Simulation summary

| Formula | Symmetry | Method | ε2 at 3 eV excluding the intraband (Drude) term | ε2 at 5 eV excluding the intraband (Drude) term |
|---|---|---|---|---|
| ScGa2Al | P4/mmm, no. 123 | DFT (r2SCAN) | 15 | 11 |